When IrRu5 in Cmmm (-1% biaxial strain in the (001) plane) is calculated with r2SCAN, the longest Ru–X distance (X = first-shell neighbor) is 2.693 Å and the out-of-plane strain ε_⊥ for the (001) orientation is 0.869 %.

When RuWO5 in Amm2 (biaxial ε_∥ = +1.5%, (100) plane) is calculated with r2SCAN, the longest Ru–X distance (X = first-shell neighbor) is 2.119 Å and the out-of-plane strain ε_⊥ for the (100) orientation is -0.164 %.

We ran r²SCAN+D3(BJ) on C8H7ClO2Ru in P-1 (+2% biaxial strain in the (001) plane) and found that its longest Ru–X distance (X = first-shell neighbor) is 1.860 Å.

When RuO4 in C2/c (at 1 GPa) is calculated with HSE06+D3, the longest Ru–X distance (X = first-shell neighbor) is 1.669 Å and the volume change is -7.522 %.

When TiRuSi in Pnma (biaxial ε_∥ = -1.5%, (001) plane) is calculated with r2SCAN, the longest Ru–X distance (X = first-shell neighbor) is 2.413 Å and the out-of-plane strain ε_⊥ for the (001) orientation is 1.951 %.

We ran r2SCAN on Ru2CuAl6 in C2/m (under an applied pressure of 2.5 GPa) and found that its longest Ru–X distance (X = first-shell neighbor) is 3.172 Å and its volume change is -1.529 %.

We ran r2SCAN on Ti5TaRu6 in Cmmm (-2% biaxial strain in the (100) plane) and found that its longest Ru–X distance (X = first-shell neighbor) is 2.692 Å and its out-of-plane strain ε_⊥ for the (100) orientation is 1.688 %.

We ran r2SCAN on CrIr3Ru2 in Amm2 ([010] axis strained uniaxially by -1.5%) and found that its longest Ru–X distance (X = first-shell neighbor) is 2.737 Å and its average transverse strain is 0.346 %.

When MoRu5 in Cmmm (under an applied pressure of 3 GPa) is calculated with r2SCAN, the longest Ru–X distance (X = first-shell neighbor) is 2.717 Å and the volume change is -0.908 %.